Computed values

transition-state theory with Eckart tunneling on PBE0-D3(BJ)//ωB97X-D3(BJ) predicts that the gas-phase reaction Rh(CH2CHCH2)(CO)2 + CH3SH → Rh(CH3S)(CO)2 + CH3CHCH2 (remark: the same calculation in ωB97M-V missed its lab check on rates) has a log10 k_HPL at 100 °C (k in cm³/molecule/s) of -17.5, a log10 k_HPL at 200 °C (k in cm³/molecule/s) of -16.9, a log10 k_HPL at 300 °C (k in cm³/molecule/s) of -16.5 and a log10 k_HPL at 400 °C (k in cm³/molecule/s) of -16.2.
transition-state theory with Eckart tunneling on r2SCAN-D4//ωB97X-D3(BJ) gives the gas-phase oxidative addition TaHCp2 + H2O → TaH2Cp2(OH) (remark: the same calculation in ωB97M-V missed its lab check on rates; needs a change of spin, so may be far slower; may be far slower at low pressure; a path in another spin may be far faster; strong spin-orbit coupling is left out) a common logarithm of the limiting high-pressure second-order rate constant in cm³/(molecule·s) at 100 °C via the singlet pathway of -13.7, a common logarithm of the limiting high-pressure second-order rate constant in cm³/(molecule·s) at 200 °C via the singlet pathway of -13.8, a common logarithm of the limiting high-pressure second-order rate constant in cm³/(molecule·s) at 300 °C via the singlet pathway of -13.8 and a common logarithm of the limiting high-pressure second-order rate constant in cm³/(molecule·s) at 400 °C via the singlet pathway of -13.7.
transition-state theory with Eckart tunneling on r2SCAN-D4//ωB97X-D3(BJ) gives the gas-phase protolysis Nb((CH3)3CN)(N(CH3)2)3 + H2O2 → Nb((CH3)3CN)(N(CH3)2)2(OOH) + HN(CH3)2 (remark: the same calculation in ωB97M-V missed its lab check on rates; part of the path wasn't followed, so the barrier may be higher; overstated, as the saddle lies below the reactants) a log10 k_HPL at 100 °C (k in cm³/molecule/s) of -9.6, a log10 k_HPL at 200 °C (k in cm³/molecule/s) of -10.5, a log10 k_HPL at 300 °C (k in cm³/molecule/s) of -11.2 and a log10 k_HPL at 400 °C (k in cm³/molecule/s) of -11.7.
transition-state theory with Eckart tunneling on ωB97M-V//ωB97X-D3(BJ) gives the gas-phase addition MoOCl4 + SiH3N(CH3)2 → Mo(N(CH3)2)(SiH3O)Cl4 (remark: not checked against measurements; may be far slower at low pressure) a log10 k_HPL at 100 °C (k in cm³/molecule/s) of -27.3, a log10 k_HPL at 200 °C (k in cm³/molecule/s) of -25.0, a log10 k_HPL at 300 °C (k in cm³/molecule/s) of -23.4 and a log10 k_HPL at 400 °C (k in cm³/molecule/s) of -22.3.
transition-state theory with Eckart tunneling on ωB97M-V//ωB97X-D3(BJ) gives the gas-phase ligand exchange Ir(Me-amd)(CO)2 + AlH3 → IrH(CO)2 + AlH2(Me-amd) (Me-amd: N,N'-dimethylacetamidinate) (remark: not checked against measurements; in ωB97M-V at 300 °C it's limited by collisions, so only an upper bound; one step's saddle wasn't found in DFT; part of the path wasn't followed, so the barrier may be higher; overstated, as the saddle lies below the reactants; the pair may be trapped as a complex) a log10 k_HPL at 100 °C (k in cm³/molecule/s) of -9.4, a log10 k_HPL at 200 °C (k in cm³/molecule/s) of -9.3, a log10 k_HPL at 300 °C (k in cm³/molecule/s) of -9.3 and a log10 k_HPL at 400 °C (k in cm³/molecule/s) of -9.2.
transition-state theory with Eckart tunneling on PW6B95-D3(BJ)//ωB97X-D3(BJ) gives the gas-phase reaction Mo(MeCp)(CO)(NO) + SiH3NHSiH3 → MoH(N(SiH3)2)(MeCp)(CO)(NO) (second reactant: a molecular model of an imide bridge; surface modeled: silicon nitride) (remark: not checked against measurements; overstated, as the saddle lies below the reactants; the pair may be trapped as a complex) a log10 k_HPL at 100 °C (k in cm³/molecule/s) of -13.4, a log10 k_HPL at 200 °C (k in cm³/molecule/s) of -13.9, a log10 k_HPL at 300 °C (k in cm³/molecule/s) of -14.2 and a log10 k_HPL at 400 °C (k in cm³/molecule/s) of -14.4.
transition-state theory with Eckart tunneling on PBE0-D3(BJ)//ωB97X-D3(BJ) predicts that the gas-phase ligand exchange NbF5 + In(CH3)3 → Nb(CH3)F4 + In(CH3)2F (remark: not checked against measurements; in ωB97M-V at 300 °C it's limited by the products' separation, so only an upper bound; overstated, as the saddle lies below the reactants) has a log10 k_HPL at 100 °C (k in cm³/molecule/s) of -14.6, a log10 k_HPL at 200 °C (k in cm³/molecule/s) of -13.4, a log10 k_HPL at 300 °C (k in cm³/molecule/s) of -12.8 and a log10 k_HPL at 400 °C (k in cm³/molecule/s) of -12.9.
transition-state theory with Eckart tunneling on r2SCAN-D4//ωB97X-D3(BJ) predicts that the gas-phase reaction HfCl4 + CH3SH → Hf(CH3S)Cl3 + HCl (remark: the same calculation in ωB97M-V missed its lab check on rates) has a log10 k_HPL at 100 °C (k in cm³/molecule/s) of -20.7, a log10 k_HPL at 200 °C (k in cm³/molecule/s) of -19.3, a log10 k_HPL at 300 °C (k in cm³/molecule/s) of -18.3 and a log10 k_HPL at 400 °C (k in cm³/molecule/s) of -17.6.